{"formula": "Zn₃TeN₄", "sg": "I-42m, #121", "xc": "HISS", "calculated band gap [eV]": 2.65}